First-principles data

Formula; Space group; System; Method; Remark; Result
trigonal YOF; -; point defect As_i, using elemental reference phases for the atomic chemical potentials; r2SCAN with HSE06 band edges; "a lower state may be missing; the guest may have taken a host atom's site; an unsure finite-size correction; not checked against measurements"; "E_form (EF at midgap) 6.58 eV; lowest-formation-energy charge state at midgap 3 e"
anatase TiO2; -; point defect Ni_Ti, under the most favourable growth conditions for the dopant, Δμ_Ni = -1.38 eV and Δμ_Ti = -7.8 eV relative to the elemental phases; r2SCAN with HSE06 band edges; not checked against measurements; E_form (EF at midgap) 1.92 eV
HfZrO4; P-1; B on Zr's site, an ordered alloy, with the pure elements as reservoirs; r2SCAN with HSE06 band edges; not checked against measurements; "E_form (EF at midgap) 5.59 eV; lowest-formation-energy charge state at midgap -1 e"
Al7BN8; Cm, #8; point defect Zn_i, atomically ordered alloy, each species in equilibrium with its pure elemental phase; rev-vdW-DF2 with HSE06 band edges; "a lower state may be missing; not checked against measurements"; "E_form (EF at midgap) 3.81 eV; lowest-formation-energy charge state at midgap 2 e"
CuAu-I GaAlAs2; -; point defect Mg_Ga, atomically ordered alloy, each species in equilibrium with its pure elemental phase; hybrid DFT (HSE06); not checked against measurements; "E_form (EF at midgap) 0.04 eV; lowest-formation-energy charge state at midgap -1 e; formation energy at the VBM for charge state -1 0.96 eV"
trigonal Te; -; point defect Se_Te, using elemental reference phases for the atomic chemical potentials; hybrid DFT (HSE06); "an unsure finite-size correction; not checked against measurements"; "E_form (EF at midgap) 0.04 eV; lowest-formation-energy charge state at midgap 0.00 e; formation energy at the VBM for charge state 0 0.04 eV"
cubic perovskite SrTiO3; -; point defect Sb_Sr, using elemental reference phases for the atomic chemical potentials; rev-vdW-DF2 with HSE06 band edges; not checked against measurements; "E_form (EF at midgap) 4.39 eV; lowest-formation-energy charge state at midgap 1 e"
Ge-I; -; point defect Cr_Ge, using elemental reference phases for the atomic chemical potentials; hybrid DFT (HSE06); "an unsure finite-size correction; a hybrid suits this metal reservoir poorly; not checked against measurements"; "E_form (EF at midgap) 1.91 eV; lowest-formation-energy charge state at midgap -1 e; formation energy at the VBM for charge state 0 2.03 eV; formation energy at the VBM for charge state -1 2.29 eV"
alpha-Si3N4; -; point defect As_N, Wyckoff position 6c, 3-fold coordinated by Si, mean distance 1.73 Å, elemental reservoirs; hybrid DFT (HSE06); not checked against measurements; "E_form (EF at midgap) 5.94 eV; lowest-formation-energy charge state at midgap 0.00 e; formation energy at the VBM for charge state +2 3.75 eV; formation energy at the VBM for charge state +1 4.72 eV; formation energy at the VBM for charge state 0 5.94 eV; formation energy at the VBM for charge state -2 15.73 eV"
cubic CaF2; -; point defect Al_Ca, using elemental reference phases for the atomic chemical potentials; hybrid DFT (HSE06); not checked against measurements; "E_form (EF at midgap) 1.90 eV; lowest-formation-energy charge state at midgap 1 e; formation energy at the VBM for charge state +1 -2.82 eV; formation energy at the VBM for charge state -1 13.08 eV"
diamond cubic Si; Fd-3m, #227; point defect I_Si, using elemental reference phases for the atomic chemical potentials; rev-vdW-DF2 with HSE06 band edges; "not converged with the cell's size; not checked against measurements"; "E_form (EF at midgap) 3.35 eV; lowest-formation-energy charge state at midgap 1 e"
4H-SiC; P63mc; Pt on C's site, on the 2a site with 4 Si neighbours at a mean 1.89 Å, with the pure elements as reservoirs; r2SCAN with HSE06 band edges; "not converged with the cell's size; not checked against measurements"; "E_form (EF at midgap) 3.87 eV; lowest-formation-energy charge state at midgap 2 e"
MgAl2O4 spinel; -; point defect As_Al, using elemental reference phases for the atomic chemical potentials; hybrid DFT (HSE06); not checked against measurements; "E_form (EF at midgap) 7.25 eV; lowest-formation-energy charge state at midgap 2 e; formation energy at the VBM for charge state +2 0.06 eV; formation energy at the VBM for charge state 0 7.42 eV; formation energy at the VBM for charge state -2 19.48 eV; formation energy at the VBM for charge state -4 32.84 eV"
zinc-blende AlP; -; point defect Si_P, using elemental reference phases for the atomic chemical potentials; hybrid DFT (HSE06); not checked against measurements; "E_form (EF at midgap) 2.75 eV; lowest-formation-energy charge state at midgap -1 e; formation energy at the VBM for charge state +1 2.94 eV; formation energy at the VBM for charge state 0 3.15 eV; formation energy at the VBM for charge state -1 3.90 eV"
zircon-type HfSiO4; -; point defect Ge_Si, using elemental reference phases for the atomic chemical potentials; r2SCAN with HSE06 band edges; not checked against measurements; "E_form (EF at midgap) 4.02 eV; lowest-formation-energy charge state at midgap 0.00 e"
rhombohedral MoS2; -; point defect Ti_i, using elemental reference phases for the atomic chemical potentials; rev-vdW-DF2 with HSE06 band edges; "a lower state may be missing; not checked against measurements"; "E_form (EF at midgap) 0.48 eV; lowest-formation-energy charge state at midgap 2 e"
zinc-blende InP; -; point defect Ir_In, using elemental reference phases for the atomic chemical potentials; rev-vdW-DF2 with HSE06 band edges; not checked against measurements; "E_form (EF at midgap) 1.61 eV; lowest-formation-energy charge state at midgap 0.00 e"
c-BN; -; point defect W_B, using elemental reference phases for the atomic chemical potentials; rev-vdW-DF2 with HSE06 band edges; "not converged with the cell's size; not checked against measurements"; "E_form (EF at midgap) 11.98 eV; lowest-formation-energy charge state at midgap 1 e"
zinc-blende CdS; -; point defect C_S, using elemental reference phases for the atomic chemical potentials; hybrid DFT (HSE06); not checked against measurements; "E_form (EF at midgap) 6.85 eV; lowest-formation-energy charge state at midgap 0.00 e; formation energy at the VBM for charge state 0 6.85 eV; formation energy at the VBM for charge state -1 8.03 eV; formation energy at the VBM for charge state -2 10.02 eV"
YAG (Y3Al5O12); Ia-3d, #230; point defect Sb_Y, using elemental reference phases for the atomic chemical potentials; hybrid DFT (HSE06); "a hybrid suits this metal reservoir poorly; not checked against measurements"; "E_form (EF at midgap) 7.82 eV; lowest-formation-energy charge state at midgap 0.00 e; formation energy at the VBM for charge state +2 3.19 eV; formation energy at the VBM for charge state 0 7.82 eV"
Si2ON2; Cmc21, #36; point defect Cl_i, using elemental reference phases for the atomic chemical potentials; rev-vdW-DF2 with HSE06 band edges; "a lower state may be missing; not checked against measurements"; "E_form (EF at midgap) 1.11 eV; lowest-formation-energy charge state at midgap -1 e"
alpha-quartz SiO2; P3221, #154; point defect As_Si, using elemental reference phases for the atomic chemical potentials; r2SCAN with HSE06 band edges; not checked against measurements; "E_form (EF at midgap) 6.88 eV; lowest-formation-energy charge state at midgap 1 e"
GaAl7N8; Cm, #8; point defect Co_Al, alloy with ordered site occupancy, 2a crystallographic site with 4 adjacent nitrogen atoms, 1.90 Å away on average, μi set to the energy per atom of each pure element; rev-vdW-DF2 with HSE06 band edges; not checked against measurements; "E_form (EF at midgap) 4.99 eV; lowest-formation-energy charge state at midgap -1 e"
cuprite (Cu2O); -; point defect Ge_Cu, using elemental reference phases for the atomic chemical potentials; r2SCAN with HSE06 band edges; not checked against measurements; "E_form (EF at midgap) 0.83 eV; lowest-formation-energy charge state at midgap 1 e"